Relaxed structures from a DFT study of the aqueous cleavage of the Ge-Si bond of Ge(OH)3-SiH3 (a cluster model of SiGe) by water (helped by H3PO4); 3 further explicit waters

They can include metastable forms and fragments. Learned potentials proposed many of the starting structures.

The reactants' complex (1 Ge, 17 H, 11 O, 1 P and 1 Si atoms, singlet), relaxed in B3LYP-D4 in a continuum of water:
31
pbc="F F F"
O 0.843 -0.811 -0.386
Ge 1.837 0.663 -0.606
O 2.299 1.099 1.087
O 0.603 1.917 -0.998
Si 3.651 0.462 -2.162
O 0.336 1.668 2.875
O -2.709 -1.769 1.214
P -1.636 -1.243 2.234
O -0.205 -1.706 1.776
O -1.685 0.327 2.073
O -1.925 -1.745 3.596
O -2.068 1.568 -0.452
O -0.432 -1.761 -2.519
O -2.69 -0.891 -1.249
H 0.434 -1.186 -1.218
H 3.029 0.563 1.439
H 0.974 2.77 -1.276
H 4.636 -0.473 -1.573
H 3.085 -0.07 -3.422
H 4.23 1.81 -2.354
H 0.636 1.391 3.754
H 1.084 1.454 2.26
H -2.679 -1.436 0.257
H 0.175 -1.316 0.915
H -0.872 0.845 2.436
H -2.014 1.245 0.47
H -1.129 1.74 -0.694
H -1.326 -1.534 -2.163
H -0.414 -2.729 -2.57
H -3.568 -0.932 -1.66
H -2.5 0.078 -1.083

The products' complex (1 Ge, 17 H, 11 O, 1 P and 1 Si atoms, singlet), relaxed in B3LYP-D4 in a continuum of water:
31
pbc="F F F"
O -1.926 -1.438 0.069
Ge -0.909 -2.335 1.233
O 0.361 -1.247 1.762
O -1.808 -2.951 2.626
Si -2.05 2.333 1.154
O 1.287 3.747 -1.056
O 1.132 1.581 -2.4
P 0.728 0.301 -1.612
O -0.837 0.415 -1.451
O 1.414 0.118 -0.293
O 1.043 -0.837 -2.635
O -0.347 -3.767 0.332
O 1.324 -3.236 -1.797
O 1.952 2.381 1.184
H -2.569 -1.996 -0.402
H 0.76 -0.74 1.001
H -2.057 -2.251 3.253
H -3.181 1.637 0.492
H -2.577 3.141 2.283
H -1.085 1.341 1.674
H 1.541 3.377 -0.169
H 0.416 4.153 -0.924
H 1.156 2.468 -1.872
H -1.26 -0.294 -0.879
H -1.385 3.235 0.185
H 0.048 -4.448 0.903
H 0.742 -3.444 -1.027
H 2.229 -3.38 -1.48
H 1.149 -1.789 -2.261
H 2.9 2.404 1.386
H 1.807 1.522 0.72

An intermediate (1 Ge, 17 H, 11 O, 1 P and 1 Si atoms, singlet), relaxed in B3LYP-D4 in a continuum of water:
31
pbc="F F F"
O -1.757 1.133 1.819
Ge -1.49 0.228 0.221
O -0.465 1.532 -0.549
O -3.184 0.353 -0.368
Si -0.472 -1.81 0.932
O 1.446 -1.012 -2.619
O 0.347 1.784 3.138
P 1.612 1.944 2.233
O 1.209 2.801 0.977
O 2.493 2.914 3.118
O 2.288 0.67 1.872
O -2.519 -3.175 -2.259
O 2.996 0.233 -0.744
O -1.188 -0.78 -2.013
H -2.312 1.923 1.718
H -0.113 1.274 -1.416
H -3.262 0.006 -1.27
H 0.826 -1.948 0.24
H -0.289 -1.76 2.401
H -1.39 -2.912 0.561
H 1.754 -1.93 -2.647
H 1.983 -0.583 -1.906
H -0.514 1.521 2.637
H 0.583 2.322 0.332
H 3.439 2.929 2.89
H -3.394 -3.078 -2.667
H -2.703 -3.501 -1.364
H 2.714 0.384 0.19
H 3.248 1.109 -1.071
H -0.237 -0.926 -2.255
H -1.649 -1.644 -2.134

An intermediate (1 Ge, 17 H, 11 O, 1 P and 1 Si atoms, singlet), relaxed in B3LYP-D4 in a continuum of water:
31
pbc="F F F"
O -2.348 -1.002 -0.951
Ge -1.649 0.596 -1.347
O -2.9 1.745 -1.839
O -0.666 1.063 0.042
Si -2.661 1.496 2.551
O -0.743 -2.526 0.453
O 2.037 -0.201 -2.155
P 2.196 -0.931 -0.768
O 1.491 -2.247 -0.715
O 1.736 0.069 0.354
O 3.725 -1.118 -0.574
O -0.549 -1.19 2.613
O 5.258 0.944 -0.644
O -0.465 0.526 -2.674
H -2.943 -1.368 -1.628
H -3.609 1.83 -1.179
H -1.21 1.098 0.915
H -3.405 0.702 3.612
H -3.858 1.985 1.752
H -2.381 2.755 3.351
H 0.168 -2.435 -0.022
H -1.405 -2.019 -0.112
H 1.097 0.057 -2.395
H -1.083 -0.36 2.483
H -0.83 0.225 -3.523
H -0.665 -2 1.343
H 0.369 -0.88 2.689
H 5.057 1.507 -1.41
H 5.124 1.518 0.128
H 4.312 -0.281 -0.604
H 0.801 0.443 0.255
